First-principles data

An O vacancy with added S (charge 0; 1.6 Å into the amorphous InGaZnO4 from the interface; nearest its centre are S at 0.0 Å, Ga at 2.3 Å and In at 2.5 Å) in a stack of amorphous Al2O3 on amorphous InGaZnO4 was studied in PBEsol on HSE06 geometries (remark: atoms' shifts narrowly missed their lab check; one small model of the interface), where its initial-state O 1s BE with the defect minus that without it, for one atom 3.4 Å from the defect center equals 0.21 eV, its initial-state Zn 2p BE with the defect minus that without it, for one atom 3.5 Å from the defect center equals 0.12 eV and its initial-state Al 2p BE with the defect minus that without it, for one atom 3.5 Å from the defect center equals 0.14 eV.
An O vacancy with added S (charge +2; 2.6 Å into the amorphous HfO2 from the interface; nearest its centre are S at 0.0 Å, O at 1.6 Å and In at 2.7 Å) in a stack of a-HfO2/a-In2O3 stack was studied in PBEsol on HSE06 geometries (remark: atoms' shifts narrowly missed their lab check; one small model of the interface; includes a wider rearrangement of the stack), where its initial-state O 1s BE with the defect minus that without it, for one atom 1.6 Å from the defect center equals 2.10 eV, its initial-state In 3d BE with the defect minus that without it, for one atom 2.7 Å from the defect center equals 0.28 eV, its initial-state Hf 4f BE shift due to the defect for the atom with the lower of 2 distinct values 2.7 Å from its center equals 0.00 eV, its initial-state contribution to the defect-induced Hf 4f binding-energy shift ΔE_B of an individual atom 2.7 Å from the defect center (algebraically higher of 2 distinct shifts at that distance) equals 0.11 eV, its initial-state O 1s BE with the defect minus that without it, for one atom 2.7 Å from the defect center equals -0.39 eV and its initial-state O 1s BE shift due to the defect for the atom with the lower of 2 distinct values 2.9 Å from its center equals -0.07 eV.
Within PBEsol on HSE06 geometries, an O vacancy (charge -1; spin moment 1 μB; 0.4 Å into the amorphous SiO2 from the interface; nearest its centre are Si at 1.4 Å, Si at 1.5 Å and O at 2.2 Å) in a stack of SiO2 on Si3N4 (remark: atoms' shifts narrowly missed their lab check; one small model of the interface; the carrier is trapped on other atoms nearby) is found to have an initial-state O 1s BE with the defect minus that without it, for one atom 2.7 Å from the defect center of -0.61 eV, an initial-state N 1s BE with the defect minus that without it, for one atom 2.7 Å from the defect center of -1.19 eV, an initial-state O 1s BE with the defect minus that without it, for one atom 2.9 Å from the defect center of -0.33 eV, an initial-state Si 2p BE with the defect minus that without it, for one atom 3.3 Å from the defect center of -1.44 eV, an initial-state Si 2p BE with the defect minus that without it, for one atom 3.4 Å from the defect center of -0.40 eV and an initial-state N 1s BE with the defect minus that without it, for one atom 3.6 Å from the defect center of -0.52 eV.
An O vacancy (charge 0; 4.2 Å into the amorphous Al2O3 from the interface; nearest its centre are Al at 1.5 Å, Al at 1.8 Å and Al at 1.9 Å) in a stack of a-ZrO2/a-Al2O3 stack was studied in PBEsol on HSE06 geometries (remark: atoms' shifts narrowly missed their lab check; one small model of the interface), where its initial-state O 1s BE shift due to the defect for the atom with the lower of 2 distinct values 3.4 Å from its center equals -0.03 eV and its defect-induced initial-state O 1s binding-energy shift averaged over 2 atoms 3.4 Å from the defect center (higher-valued of 2 site types at that distance) equals 0.04 eV.
Within PBEsol on r2SCAN geometries, interstitial B (1.2 Å outside the electrode's outer plane; nearest its centre are B at 0.0 Å, O at 1.4 Å and Mo at 2.2 Å) in a stack of amorphous Al2O3 between Mo(110) electrodes with 6.2 more O per nm² (remark: atoms' shifts narrowly missed their lab check; one small model of the interface; the stack has a lower, rebuilt form; includes a wider rearrangement of the stack; atoms move off their sites) is found to have an initial-state O 1s BE with the defect minus that without it, for one atom 3.0 Å from the defect center of -0.03 eV, an initial-state O 1s BE with the defect minus that without it, for one atom 3.1 Å from the defect center of -0.47 eV, an initial-state O 1s BE shift due to the defect for the atom with the lower of 2 distinct values 3.3 Å from its center of -0.72 eV, an initial-state contribution to the defect-induced O 1s binding-energy shift ΔE_B of an individual atom 3.3 Å from the defect center (algebraically higher of 2 distinct shifts at that distance) of -0.12 eV, an initial-state Al 2p BE with the defect minus that without it, for one atom 3.4 Å from the defect center of 0.17 eV and an initial-state O 1s BE with the defect minus that without it, for one atom 3.5 Å from the defect center of 0.13 eV.
Within PBEsol on HSE06 geometries, an O vacancy with added F (charge -1; 0.8 Å into the amorphous SiO2 from the interface at the Si face (0001) of 4H-SiC; nearest its centre are F at 1.0 Å, Si at 1.6 Å and Si at 1.9 Å) in a stack of SiO2 on the {0001} faces of 4H-SiC (remark: atoms' shifts narrowly missed their lab check; one small model of the interface; the passivant doesn't stay bonded at the defect) is found to have an initial-state O 1s BE with the defect minus that without it, for one atom 2.8 Å from the defect center of -0.62 eV, an initial-state Si 2p BE with the defect minus that without it, for one atom 2.9 Å from the defect center of -0.44 eV, an initial-state O 1s BE with the defect minus that without it, for one atom 3.0 Å from the defect center of -0.53 eV, an initial-state O 1s BE with the defect minus that without it, for one atom 3.1 Å from the defect center of -1.14 eV, an initial-state O 1s BE with the defect minus that without it, for one atom 3.2 Å from the defect center of -0.40 eV and an initial-state O 1s BE with the defect minus that without it, for one atom 3.3 Å from the defect center of -0.41 eV.
A Si dangling bond (backed by two Si and one Ge) (charge -1; 0.3 Å into the Si0.75Ge0.25 from the interface; nearest its centre are Si at 0.0 Å, Si at 2.3 Å and Si at 2.4 Å) in a stack of nitrided SiO2 on Si0.75Ge0.25(110) strained in-plane to match Si was studied in PBEsol on HSE06 geometries (remark: atoms' shifts narrowly missed their lab check; one small model of the interface), where its initial-state O 1s BE with the defect minus that without it, for one atom 3.6 Å from the defect center equals -0.30 eV, its initial-state Si 2p BE with the defect minus that without it, for one atom 3.8 Å from the defect center equals -0.37 eV, its initial-state O 1s BE with the defect minus that without it, for one atom 3.8 Å from the defect center equals -0.39 eV, its initial-state ΔBE(Si 2p) due to the defect (avg. of 2 atoms, 3.9 Å from defect center) equals -0.34 eV, its initial-state ΔBE(O 1s) due to the defect (avg. of 2 atoms, 4.0 Å from defect center) equals -0.30 eV and its initial-state Si 2p BE with the defect minus that without it, for one atom 4.0 Å from the defect center equals -0.37 eV.
Within PBEsol on r2SCAN geometries, La on Ti's site (0.6 Å outside the electrode's outer plane; nearest its centre are La at 0.0 Å, O at 2.2 Å and N at 2.3 Å) in a stack of monoclinic ZrO2(010) between TiN(001) electrodes with 5.5 more O per nm² (remark: atoms' shifts narrowly missed their lab check; one small model of the interface) is found to have an initial-state O 1s BE with the defect minus that without it, for one atom 3.0 Å from the defect center of -0.11 eV, an initial-state Ti 2p BE with the defect minus that without it, for one atom 3.1 Å from the defect center of -0.08 eV, an initial-state Ti 2p BE shift due to the defect for the atom with the lower of 2 distinct values 3.2 Å from its center of -0.41 eV, an initial-state contribution to the defect-induced Ti 2p binding-energy shift ΔE_B of an individual atom 3.2 Å from the defect center (algebraically higher of 2 distinct shifts at that distance) of -0.07 eV, an initial-state O 1s BE with the defect minus that without it, for one atom 3.3 Å from the defect center of -0.06 eV and an initial-state Zr 3d BE with the defect minus that without it, for one atom 3.3 Å from the defect center of -0.15 eV.